Computed values

rev-vdW-DF2 gives the band of the Hf-O stretch of OH bonded to Hf (mixed with the bend of OH bonded to Hf; the 2nd highest in wavenumber of 3 such; one mode per cell) at the reacting site before the step Hf-O-H* + SiH(NMe2)3 → Hf-O-SiH(NMe2)2* + HNMe2 (earlier: HfCl4 binds at O-H and loses Cl as HCl, then H2O replaces the grafted group's Cl with OH, releasing HCl (three times)) on alpha-cristobalite SiO2 (101) surface carrying 4.9 × 10¹⁴ single silanols/cm² (1.6 nm² cell) (remark: not checked against measurements; less sure, as it couples to atoms that were held) an infrared band strength per cell for out-of-plane polarisation of 1.1 km/mol.